First-principles data

r2SCAN+rVV10 with HSE06 band edges run on P41212 SiO2(001) on R-3m GaGeTe(0001) finished: valence band offset E_v(SiO2) − E_v(GaGeTe) = -4.30 eV, conduction band offset E_c(SiO2) − E_c(GaGeTe) = 2.45 eV
r2SCAN+rVV10 with HSE06 band edges run on cubic indium arsenide (110) deposited on tetragonal InGaAs2(100) [zincblende (110)], coincidence cell 3 (remark: this method missed its lab check) finished: valence band offset E_v(InAs) − E_v(InGaAs2) = -0.06 eV, conduction band offset E_c(InAs) − E_c(InGaAs2) = -0.33 eV
r2SCAN+rVV10 with HSE06 band edges run on β-ZrMo2O8(001) deposited on hexagonal calcium monophosphide (10-10) finished: valence band offset E_v(ZrMo2O8) − E_v(CaP) = -4.16 eV, conduction band offset E_c(ZrMo2O8) − E_c(CaP) = -0.86 eV
r2SCAN+rVV10 with HSE06 band edges run on β-NaN3(01-12) deposited on orthorhombic lead(II) oxide (100) finished: valence band offset E_v(NaN3) − E_v(PbO) = -0.84 eV, conduction band offset E_c(NaN3) − E_c(PbO) = 1.49 eV
r2SCAN+rVV10 with HSE06 band edges run on eulytite-type bismuth germanate (100) deposited on cubic rubidium hexachlorotellurate (100) finished: valence band offset E_v(Bi4Ge3O12) − E_v(Rb2TeCl6) = -1.28 eV
r2SCAN+rVV10 with HSE06 band edges run on cubic magnesium germanide (111) deposited on tetragonal barium titanate (210) finished: valence band offset E_v(Mg2Ge) − E_v(BaTiO3) = 3.26 eV, conduction band offset E_c(Mg2Ge) − E_c(BaTiO3) = 0.39 eV
r2SCAN+rVV10 with HSE06 band edges run on trigonal SrZn2As2(10-11) deposited on tetragonal potassium tetrachloroplatinate (111) finished: valence band offset E_v(SrZn2As2) − E_v(K2PtCl4) = 2.40 eV, conduction band offset E_c(SrZn2As2) − E_c(K2PtCl4) = 0.41 eV
r2SCAN+rVV10 with HSE06 band edges run on scheelite-type zirconium germanate (001) deposited on orthorhombic scandium aluminate (100) finished: valence band offset E_v(ZrGeO4) − E_v(ScAlO3) = -0.74 eV, conduction band offset E_c(ZrGeO4) − E_c(ScAlO3) = -1.46 eV
r2SCAN+rVV10 with HSE06 band edges run on tetragonal zinc silicon arsenide (101) deposited on tetragonal copper gallium diselenide (101), coincidence cell 2 (remark: this method missed its lab check) finished: valence band offset E_v(ZnSiAs2) − E_v(CuGaSe2) = 0.58 eV, conduction band offset E_c(ZnSiAs2) − E_c(CuGaSe2) = 0.91 eV
r2SCAN+rVV10 with HSE06 band edges run on monoclinic magnesium metagermanate (110) deposited on rhombohedral RbLaSe2(0001) finished: valence band offset E_v(MgGeO3) − E_v(RbLaSe2) = -4.18 eV, conduction band offset E_c(MgGeO3) − E_c(RbLaSe2) = -2.47 eV
r2SCAN+rVV10 with HSE06 band edges run on P-3m1 SrMg2Bi2(10-11) on I-42m Zr3GeO8(103) finished: valence band offset E_v(SrMg2Bi2) − E_v(Zr3GeO8) = 4.04 eV, conduction band offset E_c(SrMg2Bi2) − E_c(Zr3GeO8) = -1.11 eV
r2SCAN+rVV10 with HSE06 band edges run on rhombohedral yttrium oxyfluoride (0001) deposited on cubic germanium telluride (111) finished: valence band offset E_v(YOF) − E_v(GeTe) = -3.39 eV, conduction band offset E_c(YOF) − E_c(GeTe) = 2.99 eV